At the HISS level, the point defect V$_{\mathrm{N}}^{0}$ (site 3 of 3) in ordered Hf$_{0.25}$Ti$_{1.75}$N in Imm2, no. 44 (cell size N$_{atoms}$ = 36) shows a D(E) averaged from about 0.4 eV below to about 0.4 eV above E$_F$ of 0.366 states/eV per atom. At the DFT-HSE06 level, Ti2NbGe in P21/m shows a D(E) averaged from about 0.4 eV below to about 0.4 eV above E$_F$ of 0.523 states/eV per atom and a ΔE$_{mix}$ vs. Cmcm Ti$_3$Ge and Cmcm Nb$_3$Ge of 14.14 meV per atom. According to r2SCAN+D3(BJ), Zr$_2$Sn$_3$PtSe$_6$Te$_6$ in Cm, no. 8 has a D(E) averaged from about 0.4 eV below to about 0.4 eV above E$_F$ of 0.170 states/eV per atom and a ΔE$_{mix}$ vs. P3m1 ZrPt$_2$Se$_3$Te$_3$ and P3m1 ZrSn$_2$Se$_3$Te$_3$ of -17.27 meV per atom. According to r2SCAN+D3(BJ), the point defect Mg$_{\mathrm{i}}^{0}$ in Mg$_{14}$InSn in P4/mmm, no. 123 (cell size N$_{atoms}$ = 32) has a D(E) averaged from about 0.4 eV below to about 0.4 eV above E$_F$ of 0.372 states/eV per atom.